Ba2AgAu4Ga3 in P-4m2 by DFT-r2SCAN => volume 23.3 Å³ per atom
Sr2Ru3B5 in C2 by DFT-r2SCAN => mean Bader basin volume (Sr) 18.1 Å³, mean Bader basin volume (Ru) 18.5 Å³, mean Bader basin volume (B) 10.6 Å³
NaNp2F8 in C2/m, 237Np Mössbauer resonance by DFT-r2SCAN => isomer shift against NpAl2 (Np) 16 mm/s
Na2BaNp2O7 in I4/mmm by r²SCAN+U => largest spin moment within a sphere 1.75 μB, best other order less best altermagnet -0.4 meV per magnetic atom
Na2UTe2O10 in C2/m by DFT-r2SCAN => electrons per atom (filled shells, U 6d) 1.7, band centre from the valence band top (filled shells, U 6d) -3.40 eV, electrons per atom (filled shells, U 5f) 2.6, band centre from the valence band top (filled shells, U 5f) -1.84 eV, electrons per atom (filled shells, Te 5s) 0.7, band centre from the valence band top (filled shells, Te 5s) -9.32 eV
ThHfN2Te in P21/m by r²SCAN shifted to the HSE06 gap => refractive index at 589 nm (at 12° from a) 2.92, refractive index at 589 nm (along b) 3.01, refractive index at 589 nm (at 11° from c) 3.17
Rb2U3RuO12 in R-3m by r²SCAN shifted to the HSE06 gap => refractive index at long wavelengths 2.15, electronic permittivity 4.60, refractive index at 589 nm 2.32, birefringence at long wavelengths 0.111, birefringence at 589 nm 0.170, onset of direct absorption at 1 per μm 2.11 eV
CaHfAu4 in P4/mmm by DFT-r2SCAN => elastic constant (C11) 142 GPa, elastic constant (C12) 109 GPa, elastic constant (C13) 82.3 GPa, elastic constant (C33) 189 GPa, elastic constant (C44) 42.9 GPa, elastic constant (C66) 77.3 GPa